Calculated properties

crystal, space group, functional, remark, energy of mixing from LuScS2Br2 and LuScS2Cl2 in the Pmm2 structure [meV/atom]
Lu2Sc2S4BrCl3, Fmm2, r2SCANh, doubtful: it includes the strain energy of another functional's geometry, 2.411